* YInAl₂N₄ in I4̄, neutral In monovacancy (V_In), 40-site supercell: r2SCAN+SOC computed largest energy gap near the Fermi level 1.146 eV, computed gap between the highest occupied and lowest unoccupied levels 0.235 eV